Computed values

[r2SCAN meta-GGA] a-Al₂O₃/a-In₃GaZn₂O₈ interface with a nearby oxygen vacancy, 4.2 Å from interface 2 in a-Al₂O₃, coordinated by 3 Al (remark: one site in one model; shallow levels aren't counted; a lower structure may be missing): stable charge across the gap of amorphous In3GaZn2O8 = 2 e